formula, space group, system, theory, remark, result, measured
Sn2PtS3Se3, -, "neutral S vacancy (site 1 of 3) in a sheet, 27-atom cell, from the pure elements", r²SCAN+SOC, doubtful: it includes the strain energy of another functional's geometry, formation energy 2.03 eV, -
ThRhSi3, I4mm, "neutral Th interstitial, 25-atom cell, from the pure elements", DFT (PBEsol), -, formation energy 7.11 eV, -
ordered Mg0.6Zn0.4O, #166, "neutral vacant Mg site (site 2 of 2), 40-atom supercell", r²SCAN+D3(BJ)-ATM, -, net spin moment of the cell 1.948 μB; largest spin moment on one atom 0.173 μB, -
Ni7Pt, #225, "substitutional Au on the Ni site (next to 12 Ni), 14.3% Au substitution", revPBE, -, density of states within about 0.4 eV of the Fermi level 1.496 states/eV per atom; spin polarisation near the Fermi level -64.94 %; net spin moment of the cell 4.051 μB; largest spin moment on one atom 0.622 μB, -
VWSi4, #12, "(100) slab, 11.8 Å thick layer", DFT (PBE), -, density of states within about 0.2 eV of the Fermi level 0.643 states/eV per atom, -
ordered InTe0.5Se0.5, #160, "2D sheet, 3-layer-thick film", HSE06@PBE, -, calculated band gap 0.95 eV, -
Ru5Ir, #155, -, DFT (PBEsol), -, density of states within about 0.4 eV of the Fermi level 0.812 states/eV per atom, -
ScInO3, #155, -, DFT (PBEsol), doubtful, hole mass (harmonic mean over directions) 1.392 m_e, -
rutile hafnium(IV) oxide, -, "(110) slab, 10.4 Å thick layer", DFT (r2SCAN), -, mean distance to the nearest neighbour 2.017 Å; distance between the film's outermost nuclei 9.430 Å; shortest distance between two atoms 1.965 Å, -
SrHfNb2O8, #8, -, DFT (PBE), doubtful, electron effective mass 1.50 m_e, -
rutile VO2, P42/mnm, "(100) surface, 11.4 Å film", DFT (PBE), doubtful, work function 5.54 eV, VO2 (P21/c): work function 4.81 eV
Hf6NiSb2, #157, "substitutional In on the Sb site, 1/6 substitution", DFT (PBE), -, substitution energy 1.26 eV, -
Mg2AsI, #160, -, PBE+D3(BJ), -, electron effective mass 0.14 m_e, -
4Hb-TaSe2, P63/mmc, "sheet, 1 layer", PBE+D3(BJ), -, work function 4.64 eV, -
Mg2AlB6, P6/mmm, "neutral B vacancy (site 1 of 2), 36-atom cell", DFT (PBEsol), -, density of states within about 0.4 eV of the Fermi level 0.179 states/eV per atom, -
ordered CdSe0.25S0.25Te0.5, #6, -, DFT (PBE), doubtful: it includes the strain energy of another functional's geometry, energy of mixing from Cd2STe and Cd2SeTe in the P3m1 structure -0.046 meV/atom, -